Sr2PtAgAs2 (P-6m2), neutral Pt vacancy, 24-atom cell by BLYP (remark: doubtful: the average over energy may be far from the value at the Fermi level itself, and can even change the other way) => DOS within ~0.4 eV of E_F 0.272 states/eV per atom
GeSiO₄ (Pc) by HSE06@PBE => theoretical maximum gap around the Fermi energy 6.635 eV, theoretical HOMO-LUMO energy gap ΔE_HL 6.635 eV
V₄ON₃ (Pm3̄m) by PET-MAD-S 1.6 (machine-learned potential) => bulk elastic modulus 284 GPa
GaAlN₂ (Pmn2₁), (100)-oriented surface, 6.3 Å slab by HSE06@PBE => CBM depth below vacuum 3.31 eV